1. Pb2OF2 in Pnma, No. 62: r2SCAN+rVV10 calculated E_gap 3.23 eV